First-principles data

| crystal | symmetry | system | experiment | functional | remark | result |
|---|---|---|---|---|---|---|
| Rh2CeGe2 | I4/mmm | - | - | HISS | - | calculated energy band gap 0.00 eV |
| Hf2PbSrO6 | Imm2 | V(O)^{0} (site 1 of 3), 30 atoms per supercell, pure elements as reference | - | HSE06 | - | defect formation energy 6.10 eV |
| Zn4ScLa | F-43m | Zn(Sc)^{0}, cell size N_atoms = 24 | - | r²SCAN | - | near-Fermi-level density of states (DOS, window half-width ≈ 0.4 eV) 0.588 states/eV per atom |
| Mg2PtSn | P4/mmm | (110) surface, 6.6 Å film | - | vdW-DF2 | - | calculated energy band gap 0.00 eV |
| Na2CsF3 (010) surface | Immm | 9.1 Å slab | - | LDA | - | electron affinity 1.38 eV |
| GaPt2Zr2 (010) surface | C2/c | 8.4 Å slab | - | HSE06 | - | work function 3.68 eV |
| V2Fe | P-3m1 | (10-10) surface, 14.0 Å film | - | BEEF-vdW | - | work function 4.18 eV |
| OsBaTeO6 | P312 | Ba(i)^{0}, 27 atoms per supercell, pure elements as reference | - | r²SCAN | doubtful | defect formation energy -1.80 eV |
| WMoSr2O8 | I-4m2 | - | - | MACE-MPA-0 (machine-learned potential) | - | Hill-averaged shear modulus GH 20.39 GPa; Young's modulus E in the Hill approximation 54.94 GPa; highest Gamma-point phonon wavenumber of the calculated cell 883.5 cm⁻¹; energy relative to the composition-weighted average of SrWO4 and SrMoO4 in their I41/amd forms -4.394 meV per atom; νH 0.347; polycrystalline longitudinal elastic wave velocity vl 4.364 km s⁻¹ |
| SrRh2Ga2 | Cmme | Si substituting for Ga (4-fold site), 1 in 12 | - | r²SCAN | - | lattice parameter a 6.167 Å; lattice parameter b 6.168 Å; unit-cell edge length c 9.940 Å; average bond length at the dopant site (4 nearest neighbors) 2.362 Å; ΔV_atom/V_atom -0.451 % |
| RhIrBaSi2 (100) surface | I-4m2 | 6.1 Å slab | - | SevenNet-l3i5 (machine-learned potential) | - | specific surface energy 1.13 J/m^2 |
| Au5InSb2 (100) surface | P2_1/m | 9.7 Å slab | - | r²SCAN | - | near-Fermi-level density of states (DOS, window half-width ≈ 0.2 eV) 0.371 states/eV per atom |
| Ta2ZrHfGe2 | I4mm | vanadium-on-Ta substitution, 1/10 substitution | - | r²SCAN | - | lattice parameter a 3.846 Å; unit-cell edge length c 14.79 Å; average bond length at the dopant site (8 nearest neighbors) 2.686 Å; ΔV_atom/V_atom -1.022 % |
| CaAg4P2 | P42/mnm | (001) surface, 8.2 Å film | - | HSE06 | - | work function 4.94 eV |
| TiHoGe (001) surface | P4/nmm | 7.6 Å slab | - | PBEsol+U | - | near-Fermi-level density of states (DOS, window half-width ≈ 0.2 eV) 2.369 states/eV per atom; spin polarization near the Fermi level -57.47 %; highest spin magnetic moment among all atomic sites 3.434 μ_B |
| ZrAg2Sr2S5 | C2/m | Zr(Sr)^{0}, 30 atoms per supercell, pure elements as reference | - | mBEEF | - | defect formation energy 2.86 eV |
| W3NbS3Se5 | Cm | V(W)^{0} (site 2 of 3), cell size N_atoms = 24 | - | r²SCAN+rVV10 | doubtful: the cell, or its vacuum, may be too small for this result | near-Fermi-level density of states (DOS, window half-width ≈ 0.4 eV) 0.140 states/eV per atom |
| Co4TaZr | F-43m | Y(Zr), 1/4 substitution | - | GAM | - | near-Fermi-level density of states (DOS, window half-width ≈ 0.4 eV) 1.516 states/eV per atom; spin polarization near the Fermi level -31.41 %; total spin moment ms of the cell 17.46 μ_B; highest spin magnetic moment among all atomic sites 1.402 μ_B |
| MgLaCd | Cmcm | - | - | BLYP | doubtful: it includes the strain energy of another functional's geometry | energy relative to the composition-weighted average of MgLa2 and MgCd2 in their I4/mmm forms -154.6 meV per atom |
| SrLaVO4 | Cmcm | - | - | r²SCAN | - | lattice parameter a 5.454 Å; lattice parameter b 12.62 Å; unit-cell edge length c 5.471 Å; density ρ 6.024 g cm⁻³; mean nearest-neighbour (NN) spacing 2.116 Å; mean nearest-neighbour (NN) distance of strontium for a coordination number of 9 2.673 Å |
| cubic perovskite strontium titanium oxide | - | Co(Ti), 1/8 substitution | - | r²SCAN | doubtful | total spin moment ms of the cell 5 μ_B; highest spin magnetic moment among all atomic sites 3.273 μ_B |
| MgCd5S2Te4 | P3m1 | Sb substituting for Te (site 3 of 4), 1 in 12 | - | r²SCAN+D3(BJ)-ATM | doubtful: the moment doesn't fit the electron count, so bands are partly filled on this k-mesh | total spin moment ms of the cell 0.543 μ_B; highest spin magnetic moment among all atomic sites 0.141 μ_B |
| Ca2BiSbSe4F2 | Imma | - | - | rev-vdW-DF2 | - | ΔHf -1.76 eV/atom |
| BiCd2YO6 | R3 | H(i)^{0}, cell size N_atoms = 30 | - | r²SCAN | - | total spin moment ms of the cell 0.960 μ_B; highest spin magnetic moment among all atomic sites 0.189 μ_B |
| rutile hafnium dioxide | - | - | HfO2 (phase not stated): density 10.108 g/cm³ (X-ray diffraction) | r²SCAN | - | lattice parameter a 4.816 Å; unit-cell edge length c 3.206 Å; density ρ 9.399 g cm⁻³; mean nearest-neighbour (NN) spacing 2.078 Å; minimum atomic pair distance r_min 2.078 Å |
| Al2Ti | I4_1/amd | Pd(Al) (next to 8 Al and 4 Ti), 1/16 substitution | - | r²SCAN | - | lattice parameter a 3.937 Å; unit-cell edge length c 24.21 Å; average bond length at the dopant site (12 nearest neighbors) 2.796 Å; ΔV_atom/V_atom -0.435 % |
| Os2W3Cr3S8 | P1 | - | - | PBEsol | - | mean atomic volume 14.5 Å^3/atom |
| CoCr2 | I4/mmm | - | - | PBEsol | without LO-TO splitting | highest optical phonon frequency at Γ 348 cm⁻¹ |
| AlFeMn | I4mm | - | - | PBEsol | - | softest optical mode frequency at q = 0 (negative if unstable) 288.7 cm⁻¹ |
| EuRh2Ge2 | I4/mmm | (100) surface, 4.1 Å film | - | HSEsol | - | magnetization M 1.41 μB per atom |
| SnGe3Se3Te (11-20) surface | R3m | 4.0 Å slab | - | LDA | - | electron affinity 4.16 eV |
| Co2Fe8Si | C2/m | - | - | PET-OMat-S (machine-learned potential) | - | ΔHf -0.10 eV/atom |